{"compound": "gas-phase reaction Bi(CF3)Cl2 → BiCl2 + CF3", "method": "a collision-limit estimate on CCSD(T)//PBE0-D3(BJ)", "remark": "not checked against measurements", "log10 of an upper bound on the high-pressure rate constant in s⁻¹ at 200 °C": -1.7, "log10 of an upper bound on the high-pressure rate constant in s⁻¹ at 300 °C": 1.9, "log10 of an upper bound on the high-pressure rate constant in s⁻¹ at 400 °C": 4.4}
{"compound": "gas-phase reaction WOCl4 → WOCl3 + Cl", "method": "a collision-limit estimate on PBE0-D3(BJ)", "remark": "not checked against measurements", "log10 of an upper bound on the high-pressure rate constant in s⁻¹ at 200 °C": -13.4, "log10 of an upper bound on the high-pressure rate constant in s⁻¹ at 300 °C": -7.9, "log10 of an upper bound on the high-pressure rate constant in s⁻¹ at 400 °C": -4.1}
{"compound": "orthorhombic Zr₃AlN", "space_group": "Cmcm, no. 63", "system": "r2SCAN-relaxed structure, a < c < b", "method": "LAK + Boltzmann transport with a constant mean free path", "remark": "the same calculation in r2SCAN missed its lab check; so anisotropic that a polycrystal's value can lie far from the mean", "Hall carrier concentration nH at 295 K (from the magnitude of the mean RH) [×10²² cm⁻³]": 1.15, "Hall mobility μH at 295 K per nanometer of mean free path [cm2/V·s]": 3.39}
{"compound": "HfCl₄ on Si(100)-(2×1) where every dimer carries one OH on one atom and one H on the other, the OH always on the same side of the row", "system": "adsorbed as the whole molecule, 0.85 per square nanometre", "method": "HSE06-D3//r²SCAN+rVV10", "remark": "not checked against measurements", "adsorption energy (negative if bound) [eV]": -1.36}
{"compound": "TiB2", "space_group": "P6/mmm", "system": "dissolved Si, rich limits set by the pure elements or spontaneous vacancies, ignoring other compounds", "method": "optB86b-vdW on r²SCAN geometries", "remark": "the same calculation in r2SCAN missed its lab check; may not be converged with the cell's size; this route is in doubt", "equilibrium activation energy for diffusion by the Ti vacancy mechanism, relative to its most stable site (Ti-rich limit) [eV]": 14.01, "equilibrium activation energy Q for diffusion via Ti vacancies in the B-rich limit, measured from its lowest-energy site [eV]": 6.08}
{"compound": "α-cristobalite SiO₂(101) surface with 4.9 F atoms per nm²", "system": "Al atom (bonded to 3 Cl, and to F of the surface) of intact adsorbed AlCl3, θ = 0.61 nm⁻²", "method": "HSE06 ΔSCF on r²SCAN+rVV10 geometries", "remark": "its lab check passed, but had no case like this; its calibration, in a metal, may not carry over", "BE(Al 2p3/2) relative to E_vac of the surface prior to adsorption (single-line experimental calibration) [eV]": 81.54}
{"compound": "the gas-phase dissociative electron attachment e⁻ + Zn(OH)(hfac) → Zn(hfac) + OH⁻", "system": "hfac: hexafluoroacetylacetonato", "method": "ωB97M-V//ωB97X-D3(BJ)", "remark": "not checked against measurements", "thermochemical reaction threshold ΔE(0 K) [eV]": 2.40}
{"compound": "amorphous oxide with a metal composition of In:Ga:Zn = 10:1:1", "system": "H atom (neighbours In at 1.90 Å (which has 4 O), In at 2.12 Å (5 O); nearest O at 2.78 and 2.99 Å) at an O vacancy holding one H (charge +1; as H on metal; the missing O was bonded to 3 In; nearest metals In at 2.1 Å, In at 2.2 Å, In at 2.3 Å, In at 3.5 Å and In at 3.8 Å)", "method": "HSE06 on r²SCAN geometries", "remark": "such values missed their lab check, which had only other elements; a learned potential made the glass", "²H quadrupolar coupling constant (C_Q) [MHz]": 0.044, "asymmetry parameter η of the electric field gradient tensor": 0.36}
{"compound": "free-standing (101) slab of polar orthorhombic (Pca21) Hf₀.₅Zr₀.₅O₂ with 8 cation layers", "system": "c as the polar axis, Hf and Zr alternating plane by plane, each face of the 37 Å² slab cell carrying 3 × (NH instead of O)", "method": "HSE06 on r²SCAN+rVV10 geometries", "remark": "not checked against measurements; it may have no barrier to the lower form; sensitive to the arrangement of H; only metastable", "vacuum level of the positively polarized surface relative to the negatively polarized surface [eV]": -1.99, "ionization potential change ΔI compared with the bare slab (bulk valence band top to vacuum level, both faces averaged) [eV]": -0.65}
{"compound": "dissociation of adsorbed SiClCH₃ into adsorbed SiCH₃ and an adsorbed Cl atom on Si-terminated PtSi(011) (axes b < a < c)", "method": "r²SCAN+rVV10//rev-vdW-DF2", "remark": "not checked against measurements", "energy change of the surface reaction, each species adsorbed on its own [eV]": -0.57}
{"compound": "amorphous In-Ga-Zn oxide (In:Ga:Zn = 2:1:1)", "system": "Ga atom (bonded to 6 O; 3.97 Å from the defect) at an O vacancy holding two H (charge 0; as two H on metals; the missing O was bonded to 4 In; nearest metals In at 1.9 Å, In at 2.4 Å, In at 2.6 Å, In at 3.5 Å and In at 3.6 Å)", "method": "HSE06 on r²SCAN geometries", "remark": "such values missed their lab check; a learned potential made the glass; includes a lasting rearrangement of the glass; the sign means little, as η is near 1", "C_Q(⁷¹Ga) [MHz]": 6.9}
{"compound": "single-layer SnS sheet with the SnS-type lattice", "system": "-1% in-plane biaxial strain, relaxed starting from a polar phase", "method": "DFT-PBEsol", "remark": "not checked against measurements", "length of the armchair lattice vector [Å]": 4.047, "in-plane lattice constant along zigzag [Å]": 4.004, "thickness from atomic positions (z_max − z_min) [Å]": 2.89, "polar shift of the metal sublattice along the armchair direction [Å]": 0.086, "in-plane 2D polarization [pC/m]": 85, "mean effective charge of a metal cation over its polar off-centre shift [e]": 5.0}
{"compound": "the aqueous equilibrium [MoO2(C6H4O2)(OH)(H2O)]⁻ ⇌ [MoO3(C6H4O2)]²⁻ + H2O + H⁺", "system": "ligand, in any protonation state: catecholate", "method": "r²SCAN-D4/SMD//B3LYP-D4 with no outer waters and a literature proton hydration energy", "remark": "the same calculation in ωB97M-V/SMD missed its lab check; the method's mean absolute error on like measurements is 4.0 log units", "negative base-10 logarithm of the acid dissociation constant at 25 °C": 8.3}
{"compound": "low-density amorphous structure of InGaZnO₄ at 5.24 grams per cubic centimetre", "system": "Zn atom (bonded to 5 O; 3.78 Å from the defect) at interstitial H (charge -1; as a hydroxyl; nearest metals Ga at 2.5 Å, In at 2.6 Å, In at 2.8 Å, In at 2.8 Å and In at 3.1 Å)", "method": "DFT-r2SCAN", "remark": "not checked against measurements; a learned potential made the glass; metals trap two of the electrons, and in HSE06 such forms are almost never as stable as charge +1; without the cell's charged background, about 0.2 eV higher per unit of positive charge; with the core hole its sign may differ", "Zn 1s XPS binding energy shift (initial-state approximation) referenced to the mean of all Zn sites in the defect-free film [eV]": 0.15, "initial-state Zn 1s core-level binding energy shift relative to the same atom in the defect-free structure [eV]": -0.07}
{"compound": "freestanding (101̄0)-oriented α-Al₂O₃ (corundum structure, R3̄c) film 12 cation layers thick", "system": "top and bottom surfaces each with 2 additional O bonded as peroxide per 62 Å² in-plane cell, indices in the 4.8 × 4.8 × 13.0 Å basis", "method": "PBEsol on r²SCAN+rVV10 geometries", "remark": "not checked against measurements", "E_surf (mean of both faces, relative to the crystal and free O2 at 0 K) [J/m²]": 2.11, "excess energy over the bulk corundum-type α phase (space group R3̄c) and isolated O₂ at 0 K [meV per cation]": 338.5, "adsorption energy per O atom as peroxide, relative to the bare film and O₂ (negative if favorable) [eV]": -0.348, "magnitude of the vacuum-level step across the film [eV]": 0.00}
{"compound": "clean Cu(111) surface", "system": "Cl atom (in CH3Cl2Si; bonded to Si, and to Cu of the surface) of reacted SiMeCl3 (split into CH3Cl2Si (on Cu) and Cl (on Cu)), θ = 1.14 nm⁻²", "method": "RPBE ΔSCF on r²SCAN+rVV10 geometries", "remark": "not checked against measurements; other products may be lower", "core-level Cl 2p3/2 binding-energy shift (relative to Cl bonded to Si in gaseous SiMeCl3, after adding the adsorbate-free surface's work function) [eV]": -2.58}